First-principles data

formula  symmetry  case  theory  remark  result
tetragonal Ni4CaGe6(001) slab  I-42m  film 8.7 angstroms in thickness  r2SCAN  -  work function 4.5 eV
tetragonal CrLiKO4  I-4  -  PBEsol  doubtful  hole mass (harmonic mean over directions) 5.582 m_e
cubic Ti3Te(111) slab  Pm-3m  film 9.4 angstroms in thickness  r2SCAN+SOC  -  work function 3.8 eV
hexagonal In2Pt3  P63/mmc  Rh_Pt, 1 out of 24  v2-sregTM  -  density of states within about 0.4 eV of the Fermi level 0.289 states/eV per atom
monoclinic SiTe2 (silicon ditelluride)  P21/c  nanosheet, 1 ML  HSE06+D3  -  cleavage energy 0.2 J/m2
tetragonal PdTiSi2  P4/mmm  -  optB88-vdW  doubtful: it includes the strain energy of another functional's geometry  formation energy -0.4 eV/atom
CaAgGe2  P21/m  -  LDA  -  volume 20 Å³/atom
trigonal Mo4W3Nb2  P-3m1  -  vdW-DF3-opt2  doubtful: it includes the strain energy of another functional's geometry  formation energy -0.1 eV/atom
tetragonal Ir2Nb(001) slab  I41/amd  film 18.0 angstroms in thickness  r2SCAN  -  surface energy 3.0 J/m2
Ba2Sr2Zn  I4/mmm  (101) surface, 12.1 Å film  r2SCAN  -  surface energy 0.5 J/m2
orthorhombic TiV2O5(001) slab  Cmcm  film 9.7 angstroms in thickness  r2SCAN+D3(BJ)-ATM  -  electron affinity 3.7 eV
monoclinic BaRb2O2  C2/m  N_O, 1 out of 14  PBEsol  -  substitution energy 5.0 eV
Be2Ge2PAs3  C2  -  PBEsol  -  mean electron effective mass 0.31 m_e
HgGa2Po4  I-42m  (101) surface, 16.5 Å film  PBEsol  -  electron affinity 4.3 eV
wolframite-type scandium niobate  P2/c  Al_Sc, 1 out of 4  PET-OMat-S (machine-learned potential)  -  substitution energy 2.0 eV
tetragonal SnInAu4Sb2  I4/mmm  -  MS-B86bl  doubtful: it includes the strain energy of another functional's geometry  formation energy -0.1 eV/atom
monoclinic ordered Sr0.5Ca0.5I2  P2/m  nanosheet, N = 2 layers  HSE06+D3  -  ionization energy 7.4 eV
trigonal SnPbK2As2  P3m1  -  BLYP  -  lowest optical phonon at the zone centre (negative if imaginary) 25.68 cm⁻¹
y-yttrium disilicate  -  Nb_Si (site 2 of 2), 1 out of 8  OFR2  -  net spin moment of the cell 1 μB; largest spin moment on one atom 0.535 μB
Ta4CoP  I422  neutral P vacancy, 24-atom cell  PBEsol+DMFT  -  largest lasting moment of a d shell in the paramagnet 0.153 μB; largest instantaneous moment of a d shell 1.460 μB
Sc3SiN  -  (100) thin film, ca. 9 Å thick, in the ordered crystal's own setting  HSE06  -  calculated band gap 0.0 eV
monoclinic W2NbS3Se3  Cm  -  MACE-MPA-0 (machine-learned potential)  doubtful: it includes the strain energy of another functional's geometry  formation energy -0.8 eV/atom
tetragonal MoW6Nb  P4/mmm  Sc_Nb, 1 out of 4  vdW-DF2  doubtful: it includes the strain energy of another functional's geometry  substitution energy 0.4 eV
trigonal Al2Ga4Ag2Mg3(0001) slab  P-3m1  film 12.2 angstroms in thickness  LDA  -  density of states within about 0.2 eV of the Fermi level 0.328 states/eV per atom
tetragonal Ga4Cu4Sr  I4/m  -  HISS  -  density of states within about 0.2 eV of the Fermi level 0.136 states/eV per atom
hexagonal Al2PdPtZr2  P-6m2  -  r2SCAN  -  lattice constant a 4.532 Å; lattice constant c 5.810 Å
ZrNiAuAl  P-3m1  (10-10) surface, 3.7 Å film  N12  -  density of states within about 0.2 eV of the Fermi level 0.852 states/eV per atom
trigonal SnIn3Cu8  P3m1  neutral In_Cu (site 1 of 4), supercell of 36 atoms  r2SCAN  -  density of states within about 0.4 eV of the Fermi level 0.252 states/eV per atom
2H-tungsten diselenide  -  Lu_W, 1 out of 8  rVV10  doubtful  net spin moment of the cell 0.936 μB
monoclinic PtPd3La4Si4  C2  -  MACE-MPA-0 (machine-learned potential)  -  bulk modulus 78 GPa
perovskite CrInO3(100) slab  -  film 8.0 angstroms in thickness  HSE06  not the ground state  largest spin moment on one atom 2.584 μB
YInGeS4  P21  Br substituting for S (site 1 of 4), 1 in 16  DSH  -  calculated widest gap near the Fermi level 1.432 eV; calculated gap between filled and empty levels 1.432 eV; net spin moment of the cell 1 μB; largest spin moment on one atom 0.228 μB